Compound  System  Theory  Remark  Result
amorphous SiO2 with 4.1×10¹⁴ OH/cm²  reaction O-H* + O-SiHMe2* → (O)2SiMe2* + H2 (later ligand exchange; following O-H* + SiH2Me2 → O-SiHMe2* + H2; the grafted Si is bonded to one O of the surface), in-plane supercell area 1.45 nm²  r2SCAN+rVV10  one patch of a glass that a learned potential made  lower bound on the imaginary vibrational wavenumber of the transition state 898 cm-1
aqueous [CrF3(H2O)2]⁻  square pyramidal, quintet  B3LYP-D4/C-PCM with 12 explicit outer waters  -  number of solute–outer water hydrogen bonds with the solute as acceptor 7